Calculated properties

With HSE06 ΔSCF on r2SCAN geometries, we obtain for a Ga atom (neighbours O at 1.79, 1.83, 1.86 and 1.94 Å; nearest metal Ga at 2.89 Å; 1.94 Å from the defect) at an O vacancy (charge +2; the missing O was bonded to 3 Ga; nearest metals Ga at 1.9 Å, Ga at 2.1 Å, Ga at 2.4 Å, Ga at 3.5 Å and Ga at 3.5 Å) in am-Ga2O3 (remark: not checked against measurements; a learned potential made the glass; without the cell's charged background, about 0.2 eV higher per unit of positive charge) a gallium 2p core-level binding energy minus its mean value in the film without defects of -0.03 eV.

With HSE06 ΔSCF on r2SCAN geometries, we obtain for a Ga atom (neighbours O at 1.84, 1.87, 1.87 and 1.92 Å; nearest metal In at 3.17 Å; 2.46 Å from the defect) at interstitial H (charge +1; as a hydroxyl; nearest metals Zn at 2.4 Å, Ga at 2.5 Å, Zn at 2.5 Å, In at 2.9 Å and In at 3.1 Å) in amorphous mixed oxide of indium, gallium and zinc in the atomic proportions 3:2:1 (remark: not checked against measurements; a learned potential made the glass; without the cell's charged background, about 0.2 eV higher per unit of positive charge) a gallium 2p core-level binding energy minus its mean value in the film without defects of 0.09 eV.

Calculations on a Ga atom (neighbours O at 1.86, 1.88 and 1.92 Å; H at 1.54 Å; nearest metal Ga at 3.16 Å; 1.54 Å from the defect) at an O vacancy holding one H (charge -1; as H on metal; the missing O was bonded to 1 In and 2 Ga; nearest metals Ga at 1.7 Å, In at 1.9 Å, Ga at 2.1 Å, Ga at 3.1 Å and Ga at 3.6 Å) in amorphous In-Ga oxide (In:Ga = 1:5) with r2SCAN ΔSCF (remark: not checked against measurements; a learned potential made the glass; metals trap two of the electrons, and in HSE06 such forms are almost never as stable as charge +1; without the cell's charged background, about 0.2 eV higher per unit of positive charge) yield a gallium 2p core-level binding energy minus its mean value in the film without defects of -0.24 eV.

With HSE06 ΔSCF on r2SCAN geometries, we obtain for a Ga atom (neighbours O at 1.87, 1.88 and 1.93 Å; H at 1.53 Å; nearest metal Ga at 3.02 Å; 1.53 Å from the defect) at an O vacancy with one H 3.0 Å away (charge -1; as H on metal; the missing O was bonded to 2 Ga and 1 Zn; the metals nearest to the vacant site are Zn at 1.8 Å, In at 2.0 Å, In at 2.5 Å, Ga at 3.3 Å and Ga at 3.5 Å) in amorphous mixed oxide of indium, gallium and zinc in the atomic proportions 2:3:1 (remark: not checked against measurements; a learned potential made the glass; metals trap two of the electrons, and in HSE06 such forms are almost never as stable as charge +1; includes a lasting rearrangement of the glass; without the cell's charged background, about 0.2 eV higher per unit of positive charge) a gallium 2p core-level binding energy minus its mean value in the film without defects of 0.14 eV.

With LAK ΔSCF on r2SCAN geometries, we obtain for a metal with a share of the trapped electrons at an O vacancy holding one H (charge -1; with two electrons trapped on metals) in am-InGaZnO4 (remark: not checked against measurements; a learned potential made the glass; without the cell's charged background, about 0.2 eV higher per unit of positive charge; some sites may ionize in a larger cell; some sites aren't minima in HSE06; some sites include a lasting rearrangement of the glass; most sites are probably less stable than at charge +1) a mean shift in Ga 2p core-electron binding energy (ΔCEBE) across 36 sites where the atom is gallium, measured from that element's average in the defect-free film of -0.61 eV, a Ga 2p CLS (min. of 36 Ga sites, site BE minus average Ga BE in the defect-free film) of -1.21 eV and a Ga 2p BE shift vs. the defect-free film's Ga mean (highest of 36 sites occupied by Ga) of -0.04 eV.

With HSE06 ΔSCF, we obtain for a Ga atom (bonded to 4 N at 1.92 to 1.95 Å; 2.2 Å from the defect's centre; 6.0 Å into the Al0.25Ga0.75N from the interface at the metal face (0001) of Al0.25Ga0.75N) at interstitial H (charge +1; 3.9 Å into the Al0.25Ga0.75N from the interface at the metal face (0001) of Al0.25Ga0.75N) in a stack of Si3N4 on polar Al0.25Ga0.75N surfaces (remark: atoms' shifts narrowly missed their lab check; one small model of the interface) a Ga 2p chemical shift relative to the same atom in the absence of the defect of 0.44 eV.

With HSE06 ΔSCF on r2SCAN geometries, we obtain for a Ga atom (with a share of the trapped electrons; neighbours O at 1.86, 1.86 and 1.97 Å; nearest metal Ga at 2.57 Å; 1.44 Å from the defect) at an O vacancy (charge 0; the missing O was bonded to 2 Ga and 1 Zn; nearest metals Ga at 1.4 Å, Zn at 1.7 Å, Ga at 1.8 Å, Zn at 3.3 Å and Ga at 3.5 Å) in amorphous Ga-Zn oxide (Ga:Zn = 2:1) (remark: not checked against measurements; a learned potential made the glass) a gallium 2p core-level binding energy minus its mean value in the film without defects of -0.35 eV.

With r2SCAN ΔSCF, we obtain for a Ga atom (neighbours O at 1.87, 1.94, 1.95 and 1.97 Å; H at 1.74 Å; nearest metal Ga at 2.94 Å; 1.74 Å from the defect) at an O vacancy holding one H (charge +1; as H on metal; the missing O was bonded to 3 Ga; nearest metals Ga at 1.8 Å, Ga at 1.8 Å, Ga at 2.0 Å, Zn at 2.9 Å and Ga at 3.0 Å) in amorphous ternary oxide containing gallium and zinc in a mole ratio of 5 to 1 (remark: not checked against measurements; a learned potential made the glass; without the cell's charged background, about 0.2 eV higher per unit of positive charge) a gallium 2p core-level binding energy minus its mean value in the film without defects of 0.08 eV.

Calculations on Ga on Hf's site next to a vacancy of O in HfZrO4 (space group Pc) (polar orthorhombic phase, Hf and Zr in alternate (001) planes, charge -3, on the O site with 2 Hf at 2.04 to 2.14 Å and 1 Zr at 2.17 Å, atom: Ga with 2 O at 1.99 to 2.05 Å, 1 Hf at 2.81 Å and 1 Zr at 2.90 Å, part of the defect) with r2SCAN ΔSCF (remark: such values missed their lab check, which had only other elements) yield a Ga 2p binding energy minus that of gallium substituting for hafnium in charge state -1 of -1.67 eV, an initial-state contribution to the Ga 2p core-level shift relative to substitutional Ga on the Hf site in charge state -1 of -0.70 eV and a core-hole screening contribution to the Ga 2p binding-energy shift with respect to substitutional Ga_Hf with charge -1 of -0.97 eV.

With HSE06 ΔSCF on r2SCAN geometries, we obtain for a Ga atom (neighbours O at 1.82, 1.85, 1.85 and 1.87 Å; nearest metal Ga at 3.06 Å) in amorphous mixed oxide of indium, gallium and zinc in the atomic proportions 1:1:2 (quenched sample no. 7, free of defects) (remark: not checked against measurements; a learned potential made the glass) a gallium 2p core-level binding energy minus its mean value in the film without defects of -0.01 eV.

Calculations on a Ga-for-Si substitution paired with a Ti-for-Si substitution (GaSi–TiSi) in 4H-silicon carbide (4H polytype, charge -1, on the Si site with 4 C at 1.89 to 1.90 Å and the Si site with 4 C at 1.88 to 1.89 Å, atom: Ga with 4 C at 2.00 to 2.01 Å, part of the defect) with HSE06 ΔSCF on r2SCAN geometries (remark: such values missed their lab check, which had only other elements) yield a Ga 2p binding energy minus that of gallium substituting for silicon in charge state -1 of 0.09 eV.

Calculations on a Ga atom (bonded to 3 N at 2.00 to 2.01 Å; 0.0 Å from the defect's centre; 0.7 Å into the GaN from the interface) at a Ga dangling bond (backed by three N) (charge 0; spin moment 1 μB; 0.7 Å into the GaN from the interface) in a stack of SiO2/GaN(1-100) with PBEsol ΔSCF on HSE06 geometries (remark: atoms' shifts narrowly missed their lab check; one small model of the interface; the mean of any spin-split line) yield a Ga 2p core-level shift relative to the mean binding energy inside defect-free GaN of -0.20 eV.

Calculations on a Ga atom (bonded to 4 N at 1.95 to 1.96 Å; 3.4 Å from the defect's centre; 4.2 Å into the Al0.25Ga0.75N from the interface at the Ga face (0001) of GaN) (the higher in binding energy of 2 such) at interstitial H (charge +1; 5.3 Å into the Al0.25Ga0.75N from the interface at the Ga face (0001) of GaN) in a stack of fully strained Al0.25Ga0.75N epilayer on GaN(0001) with PBEsol ΔSCF on HSE06 geometries (remark: atoms' shifts narrowly missed their lab check; one small model of the interface; the alloy is an ordered stand-in; includes this model's interface dipole) yield a Ga 2p core-level shift relative to the mean binding energy inside defect-free GaN of 0.40 eV, an initial-state (IS) core-level shift ΔEIS of Ga 2p, with the mean binding energy inside the defect-free GaN taken as zero of 0.35 eV and a screening contribution to the Ga 2p core-level shift, referenced to the average inside the GaN without the defect of 0.05 eV.

With LAK ΔSCF on r2SCAN geometries, we obtain for a Ga atom (neighbours O at 1.82, 1.83, 1.87 and 1.88 Å; nearest metal Zn at 3.15 Å) in amorphous mixed oxide of indium, gallium and zinc in the atomic proportions 2:1:3 (quenched sample no. 7, free of defects) (remark: not checked against measurements; a learned potential made the glass) a gallium 2p core-level binding energy minus its mean value in the film without defects of -0.08 eV.